Simulation summary

## 5-coordinated surface site of GaF₃ (01-12), reaction Ga(CF3COO)* + 2 F* → Ga vacancy + GaF2(CF3COO)(g) at a top Ga atom (originally bonded to 5 F), 2.01 nm² cell
rev-vdW-DF2//r²SCAN+rVV10 results
remark: not checked against measurements
desorption energy of the etching product: 4.34 eV

## α-AlF₃(01-12), six-coordinated site, reaction AlCl2* + F* → Al vacancy + AlFCl2(g) at a top Al atom (originally bonded to 6 F), 1.92 nm² cell
rev-vdW-DF2//r²SCAN+rVV10 results
remark: not checked against measurements; a state may be metastable
desorption energy of the etching product: 4.07 eV

## fluorinated Y₂O₃(111) surface of the bixbyite phase at a F coverage of 3.1 nm⁻², reaction YH* + 2 F* → Y vacancy + YHF2(g) at a top Y atom (originally bonded to 3 O and 3 F), 1.94 nm² cell
HSE06-D3(BJ)//r²SCAN+rVV10 results
remark: not checked against measurements
desorption energy of the etching product: 8.53 eV

## fluorinated m-ZrO₂(-111), F areal density 18.0 × 10¹⁴ cm⁻², reaction Zr(THF)2* + 4 F* → Zr vacancy + ZrF4(THF)2(g) at a top Zr atom (originally bonded to 6 F; already out on the surface, 6.4 Å from its lattice site), in a rebuilt form of the surface, 1.33 nm² cell
RPBE//r²SCAN+rVV10 results
remark: not checked against measurements; the last uptake includes an O atom's return to its site; the surface has many rebuilt forms, and lower ones may exist; the surface is metastable, as it has a lower form
desorption energy of the etching product: 0.57 eV